Simulation summary

orthorhombic KZnPuTe3 [No. 63] | r²SCAN+rVV10 | avg. Bader vol. (K): 22.5 Å^3 | avg. Bader vol. (Zn): 16.6 Å^3 | avg. Bader vol. (Pu): 22.8 Å^3 | avg. Bader vol. (Te): 46.1 Å^3
orthorhombic CaTi3Bi4 [No. 69] | r2SCAN meta-GGA | avg. Bader vol. (Ca): 15.4 Å^3 | avg. Bader vol. (Ti): 13.4 Å^3 | avg. Bader vol. (Bi): 34.9 Å^3
tetragonal Cs2KCd2Cl7 [No. 139] | r²SCAN+rVV10 | avg. Bader vol. (Cs): 38.1 Å^3 | avg. Bader vol. (K): 23.8 Å^3 | avg. Bader vol. (Cd): 15.2 Å^3 | avg. Bader vol. (Cl): 32.2 Å^3
RbAlF4 [I4/mcm] | r2SCAN meta-GGA | avg. Bader vol. (Rb): 24.9 Å^3 | avg. Bader vol. (Al): 3.0 Å^3 | avg. Bader vol. (F): 14.4 Å^3
orthorhombic Ca2Al3Si4 [No. 36] | r2SCAN meta-GGA | avg. Bader vol. (Ca): 13.6 Å^3 | avg. Bader vol. (Al): 14.0 Å^3 | avg. Bader vol. (Si): 24.6 Å^3
YMgO [Cmce] | r2SCAN meta-GGA | avg. Bader vol. (Y): 16.4 Å^3 | avg. Bader vol. (Mg): 31.2 Å^3 | avg. Bader vol. (O): 15.5 Å^3
La2PdCu3 [Pmm2] | r2SCAN meta-GGA | avg. Bader vol. (La): 22.5 Å^3 | avg. Bader vol. (Pd): 24.0 Å^3 | avg. Bader vol. (Cu): 19.3 Å^3
cubic Cs2B6H6 [No. 225] | r2SCAN meta-GGA | avg. Bader vol. (Cs): 39.2 Å^3 | avg. Bader vol. (B): 8.5 Å^3 | avg. Bader vol. (H): 13.8 Å^3
cubic K4PaTa3O12 [No. 229] | r2SCAN meta-GGA | avg. Bader vol. (K): 16.3 Å^3 | avg. Bader vol. (Pa): 14.8 Å^3 | avg. Bader vol. (Ta): 9.2 Å^3 | avg. Bader vol. (O): 13.8 Å^3
monoclinic La8CN3 [No. 12] | r²SCAN+rVV10 | avg. Bader vol. (La): 31.3 Å^3 | avg. Bader vol. (C): 17.7 Å^3 | avg. Bader vol. (N): 15.1 Å^3
monoclinic K2Te4O9 [No. 14] | r2SCAN meta-GGA | avg. Bader vol. (K): 20.3 Å^3 | avg. Bader vol. (Te): 18.8 Å^3 | avg. Bader vol. (O): 16.0 Å^3
cubic In8IrO8 [No. 225] | r2SCAN meta-GGA | avg. Bader vol. (In): 16.5 Å^3 | avg. Bader vol. (Ir): 27.7 Å^3 | avg. Bader vol. (O): 13.8 Å^3
orthorhombic Y4InTe3 [No. 65] | r²SCAN+rVV10 | avg. Bader vol. (Y): 17.5 Å^3 | avg. Bader vol. (In): 41.1 Å^3 | avg. Bader vol. (Te): 41.3 Å^3
rhombohedral LaYS2 [No. 160] | r2SCAN meta-GGA | avg. Bader vol. (La): 24.8 Å^3 | avg. Bader vol. (Y): 15.2 Å^3 | avg. Bader vol. (S): 27.4 Å^3
monoclinic Ba3ZnIn3 [No. 12] | r2SCAN meta-GGA | avg. Bader vol. (Ba): 33.1 Å^3 | avg. Bader vol. (Zn): 25.9 Å^3 | avg. Bader vol. (In): 42.5 Å^3
Na3Pd3Cd2 [P-62m] | r2SCAN meta-GGA | avg. Bader vol. (Na): 10.3 Å^3 | avg. Bader vol. (Pd): 28.8 Å^3 | avg. Bader vol. (Cd): 19.3 Å^3